DFT results

Within scalar-relativistic r2SCAN, a free pair of neutral hydrogen and potassium atoms (lowest electronic state found, spin-unrestricted) is found to have a Nα − Nβ at R = 0.7 Å of 2, a Nα − Nβ at R = 0.8 Å of 2, a Nα − Nβ at R = 1 Å of 0.00, a Nα − Nβ at R = 1.1 Å of 0.00, a Nα − Nβ at R = 1.2 Å of 0.00 and a Nα − Nβ at R = 1.3 Å of 0.00.
a free pair of neutral bromine and tungsten atoms (lowest electronic state found, spin-unrestricted) was studied in scalar-relativistic CCSD(T) (remark: unlike r2SCAN's), where its Nα − Nβ at R = 1.8 Å equals 3.
a free pair of neutral nitrogen and vanadium atoms (lowest electronic state found, spin-unrestricted) was studied in scalar-relativistic r2SCAN, where its Nα − Nβ at R = 0.35 Å equals 0.00, its Nα − Nβ at R = 0.4 Å equals 0.00, its Nα − Nβ at R = 0.45 Å equals 2, its Nα − Nβ at R = 0.5 Å equals 2, its Nα − Nβ at R = 0.6 Å equals 2 and its Nα − Nβ at R = 0.7 Å equals 4.
an isolated pair of neutral N and Ne atoms (lowest electronic state found, spin-unrestricted) was studied in scalar-relativistic PBE0 (remark: unlike r2SCAN's), where its Nα − Nβ at R = 0.7 Å equals 3.
a free pair of neutral helium and cobalt atoms (lowest electronic state found, spin-unrestricted) was studied in scalar-relativistic r2SCAN, where its Nα − Nβ at R = 2.6 Å equals 3 and its Nα − Nβ at R = 2.8 Å equals 3.
a free pair of neutral phosphorus and tantalum atoms (lowest electronic state found, spin-unrestricted) was studied in scalar-relativistic r2SCAN, where its Nα − Nβ at R = 1.3 Å equals 4 and its Nα − Nβ at R = 1.4 Å equals 4.
a free pair of neutral magnesium and yttrium atoms (lowest electronic state found, spin-unrestricted) was studied in scalar-relativistic CCSD(T) (remark: less sure, as one determinant describes the pair poorly; unlike r2SCAN's), where its Nα − Nβ at R = 1.5 Å equals 1, its Nα − Nβ at R = 1.8 Å equals 3, its Nα − Nβ at R = 2 Å equals 3, its Nα − Nβ at R = 2.2 Å equals 3 and its Nα − Nβ at R = 2.6 Å equals 1.
Within scalar-relativistic r2SCAN, an isolated pair of neutral Na and Rb atoms (lowest electronic state found, spin-unrestricted) is found to have a Nα − Nβ at R = 3 Å of 0.00.